First-principles data

With r²SCAN, we obtain for V3Cr3B4 (space group Amm2) (remark: metallic, and in good metals electrons carry most of the heat) a B/G of 1.34, a longitudinal sound velocity of 9.63 km/s, a transverse sound velocity of 5.89 km/s, a v$_{m}$ of 6.50 km/s, a Debye temperature of 922 K and a minimal lattice thermal conductivity (k$_{min}$) of 2.7 W/m-K.
With r²SCAN, we obtain for Ge$_{7}$Si$_{9}$ (space group Pm, No. 6) a B/G of 1.35, a longitudinal sound velocity of 6.78 km/s, a transverse sound velocity of 4.14 km/s, a v$_{m}$ of 4.57 km/s, a Debye temperature of 491 K and a minimal lattice thermal conductivity (k$_{min}$) of 1.1 W/m-K.
Calculations on YNb2Ga4 (space group I4/mmm) with r²SCAN (remark: metallic, and in good metals electrons carry most of the heat) yield a B/G of 1.68, a longitudinal sound velocity of 5.57 km/s, a transverse sound velocity of 3.21 km/s, a v$_{m}$ of 3.56 km/s, a Debye temperature of 405 K and a minimal lattice thermal conductivity (k$_{min}$) of 0.97 W/m-K.
With r²SCAN, we obtain for BiScO$_{3}$ (space group R3m, No. 160) a B/G of 2.18, a longitudinal sound velocity of 4.62 km/s, a transverse sound velocity of 2.47 km/s, a v$_{m}$ of 2.76 km/s, a Debye temperature of 335 K and a minimal lattice thermal conductivity (k$_{min}$) of 0.89 W/m-K.
Calculations on ScTi4Ni5 (space group P4/mmm) with r²SCAN (remark: metallic, and in good metals electrons carry most of the heat) yield a B/G of 3.12, a longitudinal sound velocity of 5.83 km/s, a transverse sound velocity of 2.76 km/s, a v$_{m}$ of 3.11 km/s, a Debye temperature of 385 K and a minimal lattice thermal conductivity (k$_{min}$) of 1.1 W/m-K.
With r²SCAN, we obtain for Ba$_{3}$ScIn$_{4}$ (space group P4/mmm, No. 123) (remark: metallic, and in good metals electrons carry most of the heat) a B/G of 2.01, a longitudinal sound velocity of 3.07 km/s, a transverse sound velocity of 1.68 km/s, a v$_{m}$ of 1.87 km/s, a Debye temperature of 173 K and a minimal lattice thermal conductivity (k$_{min}$) of 0.34 W/m-K.
Calculations on La$_{2}$Sc$_{2}$Si$_{2}$O (space group I4/mmm, No. 139) with r²SCAN (remark: metallic, and in good metals electrons carry most of the heat) yield a B/G of 1.47, a longitudinal sound velocity of 5.71 km/s, a transverse sound velocity of 3.41 km/s, a v$_{m}$ of 3.77 km/s, a Debye temperature of 403 K and a minimal lattice thermal conductivity (k$_{min}$) of 0.90 W/m-K.
With r2SCAN+rVV10, we obtain for (ClO$_{2}$)BF$_{4}$ (space group Cc, No. 9) a B/G of 1.68, a longitudinal sound velocity of 3.66 km/s, a transverse sound velocity of 2.11 km/s, a v$_{m}$ of 2.34 km/s, a Debye temperature of 301 K and a minimal lattice thermal conductivity (k$_{min}$) of 0.82 W/m-K.
Calculations on LaB3O6 (space group P21/c) with r²SCAN yield a B/G of 1.63, a longitudinal sound velocity of 8.25 km/s, a transverse sound velocity of 4.80 km/s, a v$_{m}$ of 5.32 km/s, a Debye temperature of 759 K and a minimal lattice thermal conductivity (k$_{min}$) of 2.3 W/m-K.
Calculations on Cu$_{6}$OF$_{11}$ (space group P1, No. 1) with r²SCAN yield a B/G of 3.12, a longitudinal sound velocity of 5.33 km/s, a transverse sound velocity of 2.52 km/s, a v$_{m}$ of 2.84 km/s, a Debye temperature of 379 K and a minimal lattice thermal conductivity (k$_{min}$) of 1.2 W/m-K.
With r²SCAN, we obtain for Sr2PtO4 (space group I41/acd) a B/G of 4.64, a longitudinal sound velocity of 4.88 km/s, a transverse sound velocity of 2.00 km/s, a v$_{m}$ of 2.26 km/s, a Debye temperature of 279 K and a minimal lattice thermal conductivity (k$_{min}$) of 0.85 W/m-K.
Calculations on La$_{5}$Au (space group P4/mmm, No. 123) with r²SCAN (remark: metallic, and in good metals electrons carry most of the heat) yield a B/G of 1.92, a longitudinal sound velocity of 2.82 km/s, a transverse sound velocity of 1.56 km/s, a v$_{m}$ of 1.74 km/s, a Debye temperature of 159 K and a minimal lattice thermal conductivity (k$_{min}$) of 0.31 W/m-K.
Calculations on NaZnAsO$_{4}$ (space group P6$_{3}$, No. 173) with r²SCAN yield a B/G of 1.77, a longitudinal sound velocity of 4.37 km/s, a transverse sound velocity of 2.48 km/s, a v$_{m}$ of 2.75 km/s, a Debye temperature of 343 K and a minimal lattice thermal conductivity (k$_{min}$) of 0.91 W/m-K.
Calculations on CaCu$_{2}$F$_{6}$ (space group I4/mmm, No. 139) with r²SCAN yield a B/G of 4.73, a longitudinal sound velocity of 5.24 km/s, a transverse sound velocity of 2.13 km/s, a v$_{m}$ of 2.41 km/s, a Debye temperature of 312 K and a minimal lattice thermal conductivity (k$_{min}$) of 1.0 W/m-K.
Calculations on C$_{8}$H$_{12}$O$_{8}$Si (space group P-42$_{1}$c, No. 114) with r2SCAN+rVV10 yield a B/G of 2.14, a longitudinal sound velocity of 3.56 km/s, a transverse sound velocity of 1.91 km/s, a v$_{m}$ of 2.13 km/s, a Debye temperature of 300 K and a minimal lattice thermal conductivity (k$_{min}$) of 0.92 W/m-K.
With r²SCAN, we obtain for Y$_{3}$RhIr$_{2}$Zn$_{3}$ (space group P-62m, No. 189) (remark: metallic, and in good metals electrons carry most of the heat) a B/G of 2.96, a longitudinal sound velocity of 4.28 km/s, a transverse sound velocity of 2.07 km/s, a v$_{m}$ of 2.32 km/s, a Debye temperature of 260 K and a minimal lattice thermal conductivity (k$_{min}$) of 0.66 W/m-K.
With r²SCAN, we obtain for Pd$_{3}$Ga$_{2}$ (space group I4/mmm, No. 139) (remark: metallic, and in good metals electrons carry most of the heat) a B/G of 4.62, a longitudinal sound velocity of 4.46 km/s, a transverse sound velocity of 1.83 km/s, a v$_{m}$ of 2.07 km/s, a Debye temperature of 252 K and a minimal lattice thermal conductivity (k$_{min}$) of 0.76 W/m-K.
Calculations on Ba$_{2}$CuZnFe$_{2}$F$_{14}$ (space group C2/c, No. 15) with r2SCAN+U yield a B/G of 2.78, a longitudinal sound velocity of 4.30 km/s, a transverse sound velocity of 2.12 km/s, a v$_{m}$ of 2.38 km/s, a Debye temperature of 300 K and a minimal lattice thermal conductivity (k$_{min}$) of 0.85 W/m-K.
Calculations on Y$_{2}$PdAl$_{8}$ (space group P4/mmm, No. 123) with r²SCAN (remark: metallic, and in good metals electrons carry most of the heat) yield a B/G of 1.32, a longitudinal sound velocity of 6.67 km/s, a transverse sound velocity of 4.10 km/s, a v$_{m}$ of 4.52 km/s, a Debye temperature of 509 K and a minimal lattice thermal conductivity (k$_{min}$) of 1.2 W/m-K.
Calculations on TiTa$_{5}$C$_{4}$ (space group C2/m, No. 12) with r²SCAN (remark: metallic, and in good metals electrons carry most of the heat) yield a B/G of 1.95, a longitudinal sound velocity of 5.82 km/s, a transverse sound velocity of 3.21 km/s, a v$_{m}$ of 3.58 km/s, a Debye temperature of 458 K and a minimal lattice thermal conductivity (k$_{min}$) of 1.3 W/m-K.
With r²SCAN, we obtain for SrCaRh2Si2 (space group P4mm) (remark: metallic, and in good metals electrons carry most of the heat) a B/G of 1.18, a longitudinal sound velocity of 4.36 km/s, a transverse sound velocity of 2.75 km/s, a v$_{m}$ of 3.03 km/s, a Debye temperature of 320 K and a minimal lattice thermal conductivity (k$_{min}$) of 0.69 W/m-K.
Calculations on RbNdW2O8 (space group C2/c) with r²SCAN yield a B/G of 2.10, a longitudinal sound velocity of 4.68 km/s, a transverse sound velocity of 2.53 km/s, a v$_{m}$ of 2.82 km/s, a Debye temperature of 348 K and a minimal lattice thermal conductivity (k$_{min}$) of 0.93 W/m-K.
With r²SCAN, we obtain for La$_{3}$NiGaS$_{7}$ (space group P6$_{3}$, No. 173) a B/G of 2.10, a longitudinal sound velocity of 4.50 km/s, a transverse sound velocity of 2.43 km/s, a v$_{m}$ of 2.71 km/s, a Debye temperature of 285 K and a minimal lattice thermal conductivity (k$_{min}$) of 0.65 W/m-K.
Calculations on Sc$_{2}$MgCo (space group P4/mmm, No. 123) with r²SCAN (remark: metallic, and in good metals electrons carry most of the heat) yield a B/G of 1.46, a longitudinal sound velocity of 5.85 km/s, a transverse sound velocity of 3.50 km/s, a v$_{m}$ of 3.87 km/s, a Debye temperature of 426 K and a minimal lattice thermal conductivity (k$_{min}$) of 0.98 W/m-K.
Calculations on Sr$_{3}$WO$_{6}$ (space group P2$_{1}$/c, No. 14) with r²SCAN yield a B/G of 2.18, a longitudinal sound velocity of 5.57 km/s, a transverse sound velocity of 2.97 km/s, a v$_{m}$ of 3.32 km/s, a Debye temperature of 403 K and a minimal lattice thermal conductivity (k$_{min}$) of 1.1 W/m-K.
With r²SCAN, we obtain for V$_{13}$Ga$_{3}$ (space group Amm2, No. 38) (remark: metallic, and in good metals electrons carry most of the heat) a B/G of 1.95, a longitudinal sound velocity of 6.05 km/s, a transverse sound velocity of 3.34 km/s, a v$_{m}$ of 3.72 km/s, a Debye temperature of 462 K and a minimal lattice thermal conductivity (k$_{min}$) of 1.2 W/m-K.
With r²SCAN, we obtain for Hf2MoGa (space group P4/mmm) (remark: metallic, and in good metals electrons carry most of the heat) a B/G of 2.23, a longitudinal sound velocity of 4.37 km/s, a transverse sound velocity of 2.32 km/s, a v$_{m}$ of 2.59 km/s, a Debye temperature of 292 K and a minimal lattice thermal conductivity (k$_{min}$) of 0.72 W/m-K.
With r²SCAN, we obtain for Al$_{3}$RhS$_{6}$ (space group R-3, No. 148) a B/G of 1.61, a longitudinal sound velocity of 6.70 km/s, a transverse sound velocity of 3.91 km/s, a v$_{m}$ of 4.34 km/s, a Debye temperature of 497 K and a minimal lattice thermal conductivity (k$_{min}$) of 1.2 W/m-K.
With r²SCAN, we obtain for Ir$_{3}$AuZn$_{4}$ (space group I4/mmm, No. 139) (remark: metallic, and in good metals electrons carry most of the heat) a B/G of 2.89, a longitudinal sound velocity of 4.41 km/s, a transverse sound velocity of 2.15 km/s, a v$_{m}$ of 2.41 km/s, a Debye temperature of 299 K and a minimal lattice thermal conductivity (k$_{min}$) of 0.84 W/m-K.
Calculations on TaW$_{5}$Mo$_{6}$ (space group Immm, No. 71) with r²SCAN (remark: metallic, and in good metals electrons carry most of the heat) yield a B/G of 2.07, a longitudinal sound velocity of 5.69 km/s, a transverse sound velocity of 3.09 km/s, a v$_{m}$ of 3.45 km/s, a Debye temperature of 408 K and a minimal lattice thermal conductivity (k$_{min}$) of 1.0 W/m-K.
Calculations on SnTe$_{3}$O$_{8}$ (space group Ia-3, No. 206) with r²SCAN yield a B/G of 0.86, a longitudinal sound velocity of 3.78 km/s, a transverse sound velocity of 2.56 km/s, a v$_{m}$ of 2.79 km/s, a Debye temperature of 338 K and a minimal lattice thermal conductivity (k$_{min}$) of 0.82 W/m-K.
With r²SCAN, we obtain for Pd12Al3Sb (space group P4/mmm) (remark: metallic, and in good metals electrons carry most of the heat) a B/G of 3.32, a longitudinal sound velocity of 4.91 km/s, a transverse sound velocity of 2.27 km/s, a v$_{m}$ of 2.56 km/s, a Debye temperature of 310 K and a minimal lattice thermal conductivity (k$_{min}$) of 0.87 W/m-K.